Computed values

At the transition-state theory on rev-vdW-DF2//r2SCAN+rVV10 level, the reaction Ru(chd)(CO)3 → Ru(CO)3* + chd* (Ru(chd)(CO)3 = tricarbonyl(1,3-cyclohexadiene)ruthenium) at a full inhibitor layer of 3-hexyne (bound by hexyne → C6H9* + ½ H2; 2.7 per nm²), less one molecule per cell, on clean Cu(111) (surface cell area 1.48 nm², p = 10 Pa) (remark: not checked against measurements; a by-product's leaving isn't counted; from a constrained structure, not a true saddle; the inhibitors move aside, over an unknown barrier; the product can fall back, so it assumes a further step that takes 1 s; the top may be a constrained point on the way into the layer; with estimated vibrations) shows a log₁₀ of the net reaction rate per surface site (s⁻¹) at 150 °C, side reactions ignored of -5.0, a log₁₀ of the net reaction rate per surface site (s⁻¹) at 250 °C, side reactions ignored of -6.5 and a log₁₀ of the net reaction rate per surface site (s⁻¹) at 350 °C, side reactions ignored of -7.5.
According to transition-state theory on r2SCAN+rVV10, bis(cyclopentadienyl)cobalt adsorbed on bare Mo(110) (1.12 nm² cell) (remark: crowded by its periodic images; the adsorbed molecule has a nearly broken bond) has an Arrhenius activation energy for molecular desorption (250 °C) of 4.52 eV, a log10 of the prefactor of molecular desorption in s⁻¹ at 250 °C of 20.2, a 150 °C rate constant for desorption as the intact molecule, as log10(k/s⁻¹) of -33.7, a 250 °C rate constant for desorption as the intact molecule, as log10(k/s⁻¹) of -23.4, a 350 °C rate constant for desorption as the intact molecule, as log10(k/s⁻¹) of -16.4 and a 450 °C rate constant for desorption as the intact molecule, as log10(k/s⁻¹) of -11.4.
According to transition-state theory on r2SCAN+rVV10, the reaction HfCl4 → HfCl3* + Cl* at a full inhibitor layer of (dimethylamino)trimethylsilane (bound by SiMe3(NMe2) → SiC5H14N* + ½ H2; 1.9 per nm²), less one molecule per cell, on pristine cubic TaN(100), distorted (surface cell area 1.54 nm², p = 10 Pa) (remark: not checked against measurements; its electronic state is in doubt; the ideal slab's distortion is peculiar to this cell; the product can fall back, so it assumes a further step that takes 1 s; with estimated vibrations) has a log₁₀ of the net reaction rate per surface site (s⁻¹) at 150 °C, side reactions ignored of -0.7, a log₁₀ of the net reaction rate per surface site (s⁻¹) at 250 °C, side reactions ignored of -0.5 and a log₁₀ of the net reaction rate per surface site (s⁻¹) at 350 °C, side reactions ignored of -0.5.
At the transition-state theory on r2SCAN+rVV10 level, the reaction Si-H* + Ru(PhEt)(Et-chd) → Si-Ru(PhEt)(Et-chd·H)* (Ru(PhEt)(Et-chd) = (1-ethyl-1,4-cyclohexadiene)(ethylbenzene)ruthenium) on α-cristobalite SiO2(101) with 4.9 Si-H per nm² (1.63 nm² cell, gas at 10 Pa) (remark: this method missed its lab check on sticking probabilities; a lower path may exist; with estimated vibrations) shows a log10 of the pre-exponential factor for the reaction from the adsorbed state in s⁻¹ at 250 °C of 13.4 and a log10[k(250 °C)/s⁻¹] for the adsorbed precursor state reacting of -1.8.
According to optB88-vdW//r2SCAN+rVV10, the reaction [C4H9S]* + Y(MeCp)3 → MeCp* + [C4H9S]Y(MeCp)2 (Y(MeCp)3 = tris(methylcyclopentadienyl)yttrium) at a full inhibitor layer of butanethiol (bound by BuSH + OH* → C4H9S* + H2O; 3.3 per nm²), less one molecule per cell, on OH-terminated amorphous HfO2 (6.7 OH nm⁻²) (slab cell with a surface area of 1.19 nm²) (remark: not checked against measurements; one patch of a glass that a learned potential made; the separated products may be too high) has an overall reaction energy, separated reactants to separated products of 1.80 eV.
At the optB88-vdW//r2SCAN+rVV10 level, the reaction O-H* + Ru(cymene)(chd) → O-Ru(cymene)(chd·H)* (Ru(cymene)(chd) = (1,3-cyclohexadiene)(p-cymene)ruthenium) on TiN(111) covered by a complete O layer continuing the N sublattice, with H on one third of the O atoms (slab cell with a surface area of 0.93 nm²) (remark: not checked against measurements) shows an adsorbed-product state energy with respect to the isolated reactants of -1.11 eV.
At the optB88-vdW//r2SCAN+rVV10 level, (cyclopentadienyl)trimethoxohafnium adsorbed on a full inhibitor layer of aniline (bound by aniline → C6H6N* + ½ H2; 2.7 per nm²) on clean W(110) (slab cell with a surface area of 1.48 nm²) (remark: not checked against measurements) shows a molecular adsorption energy (negative if bound) of -1.04 eV.
According to transition-state theory on HSE06-D3(BJ)//r2SCAN+rVV10, the reaction O-[C4H12NSi]* + MoO2Cl2 → O-MoOCl2(O[C4H12NSi])* at a full inhibitor layer of bis(dimethylamino)dimethylsilane (bound by SiMe2(NMe2)2 + H* → SiC4H12N* + C2H7N; 2.0 per nm²) on amorphous MoO3 with an OH density of 4.1 nm⁻², as a model of native Mo oxide (surface cell area 1.46 nm², p = 10 Pa) (remark: not checked against measurements; one patch of a glass that a learned potential made; with estimated vibrations) has a log10[k(400 °C)/s⁻¹] for the adsorbed precursor state reacting of -1.1.
According to transition-state theory on rev-vdW-DF2//r2SCAN+rVV10, bis(ethylcyclopentadienyl)ruthenium adsorbed on a full inhibitor layer of 1,3-diisopropylimidazol-2-ylidene (bound by IiPr → C9H15N2* + ½ H2; 1.9 per nm²), less one molecule per cell, on clean Ru(0001) (surface cell area 1.57 nm², p = 10 Pa) (remark: not checked against measurements; with estimated vibrations) has a log10 θ_mol,eq (fractional, non-reactive) at 250 °C of -7.1.
According to rev-vdW-DF2//r2SCAN+rVV10, the reaction O-H* + Hf(NMe2)4 → O-Hf(NMe2)3* + HNMe2 (Hf(NMe2)4 = tetrakis(dimethylamido)hafnium) at a full inhibitor layer of butanethiol (bound by BuSH + OH* → C4H9S* + H2O; 3.8 per nm²), less one molecule per cell, on non-crystalline RuO2 skin on Ru(0001) carrying 3.8 OH groups per nm² (native oxide of ruthenium, modelled) (slab cell with a surface area of 1.57 nm²) (remark: not checked against measurements; its electronic state is in doubt; one patch of a glass that a learned potential made; the reference layer relaxed to a lower form) has an adsorbed-product state energy with respect to the isolated reactants of -0.55 eV.
At the transition-state theory on r2SCAN+rVV10 level, the reaction O-H* + MoO2(acac)2 → O-MoO2(acac)* + Hacac (MoO2(acac)2 = bis(acetylacetonato)dioxomolybdenum) at a full inhibitor layer of acetic acid (bound by AcOH + OH* → C2H3O2* + H2O; 5.4 per nm²) on OH-terminated amorphous Al2O3 (7.2 OH nm⁻²) (surface cell area 1.11 nm², p = 10 Pa) (remark: not checked against measurements; crowded by its periodic images; one patch of a glass that a learned potential made; the inhibitors move aside, over an unknown barrier; the reference layer relaxed to a lower form; the slab has a lower form; with estimated vibrations) shows a log₁₀ of the net reaction rate per surface site (s⁻¹) at 150 °C, side reactions ignored of -26.0, a log₁₀ of the net reaction rate per surface site (s⁻¹) at 250 °C, side reactions ignored of -21.9 and a log₁₀ of the net reaction rate per surface site (s⁻¹) at 350 °C, side reactions ignored of -19.1.
According to transition-state theory on optB88-vdW//r2SCAN+rVV10, the reaction C2H5O* + H2 → EtOH + H* at a full inhibitor layer of ethanol (bound by EtOH + OH* → C2H5O* + H2O; 3.4 per nm²) on amorphous WO3 slab with a surface OH density of 4.1 per nm², modeling the native oxide on tungsten (surface cell area 1.46 nm², p = 10 Pa) (remark: r2SCAN+rVV10 missed its lab check on layers' densities and losses; one patch of a glass that a learned potential made) has an Arrhenius parameter Ea for the rate constant from the adsorbed state at 250 °C of 2.06 eV, a log10[k(250 °C)/s⁻¹] for the adsorbed precursor state reacting of -9.6, a log10 kr (reverse reaction, kr in s⁻¹) at 250 °C of 6.1 and a log10 of the reaction probability per surface collision at 250 °C of -21.8.
At the transition-state theory on rev-vdW-DF2//r2SCAN+rVV10 level, the reaction Ru(EtCp)2 → C14H17Ru* + H* (by C-H scission; Ru(EtCp)2 = bis(ethylcyclopentadienyl)ruthenium) at a full inhibitor layer of butylphosphonic acid (bound by BuPO3H2 → PC4H10O3* + ½ H2; 5.4 per nm²), less one molecule per cell, on clean Co(0001) (surface cell area 1.47 nm², p = 10 Pa) (remark: not checked against measurements; assumes that the H is carried off; with estimated vibrations) shows a log₁₀ of the net reaction rate per surface site (s⁻¹) at 150 °C, side reactions ignored of -21.6, a log₁₀ of the net reaction rate per surface site (s⁻¹) at 250 °C, side reactions ignored of -17.8 and a log₁₀ of the net reaction rate per surface site (s⁻¹) at 350 °C, side reactions ignored of -15.1.